Simulation summary

With HSE06-D3(BJ)//r2SCAN+rVV10, we obtain for the reaction O-H* + Ti(NMe2)4 → O-Ti(NMe2)3* + HNMe2 (Ti(NMe2)4 = tetrakis(dimethylamido)titanium) on amorphous Al2O3 with 7.2 OH per nm² (1.11 nm² cell) (remark: r2SCAN+rVV10 missed its lab check on barriers; one patch of a glass that a learned potential made; other bonds change too; the slab has a lower form) a ΔE‡ (from the adsorbed state) of 0.38 eV and an apparent barrier (transition state vs. separated reactants) of -1.19 eV.

With rev-vdW-DF2//r2SCAN+rVV10, we obtain for the etch step (*Si)(*SiH)SiF2 + HF(g) → (*Si)SiF3 + *SiH2 (HF breaking the Si-Si chain bond; once the site has reacted with 1 HF) on Si(110) with a single hydrogen atom chemisorbed on each first-layer silicon atom (1.25 nm² surface cell) (remark: r2SCAN+rVV10 missed its lab check on barriers) an intrinsic activation barrier (referenced to the adsorbed reactants) of 1.19 eV, an E(TS) − E(separated reactants) of 0.94 eV and a ΔE‡_rev of 1.52 eV.

Calculations on the reaction H* + H* → H2(g) (recombinative desorption) at the two atoms of one dimer (Ge-H and Ge-H) on H-covered Si(001)-2×1, with its top two layers of Ge (2.36 nm² cell) with RPBE//r2SCAN+rVV10 (remark: r2SCAN+rVV10 missed its lab check on barriers; a higher saddle may lie on the way; a lower path may exist; other bonds change too; the surface rearranged as it relaxed) yield a reaction barrier of 2.04 eV and a ΔE‡_rev (adsorbed products) of 1.16 eV.

Calculations on the reaction O-H* + SiH2(NEt2)2 → O-SiH2(NEt2)* + HNEt2 (SiH2(NEt2)2 = bis(diethylamino)silane) on amorphous SiO2 with 4.1×10¹⁴ OH/cm² (1.45 nm² supercell) with HSE06-D3(BJ)//r2SCAN+rVV10 (remark: r2SCAN+rVV10 missed its lab check on barriers; one patch of a glass that a learned potential made; the reference surface relaxed to a lower form; the slab has a lower form) yield a ΔE‡ (from the adsorbed state) of 0.34 eV and an apparent barrier (transition state vs. separated reactants) of -0.91 eV.

Calculations on the etch step SF4(g) → F (on 1 Si) + SF3 (on 2 N), with the surface's N-Si and N-Si parted (SF4 breaking its S-F bond) on bare β-Si3N4(10-10) (1.32 nm² cell) with r2SCAN+rVV10 (remark: not checked against measurements; no saddle was found) yield an activation energy relative to the start of the reaction path of 0.00 eV.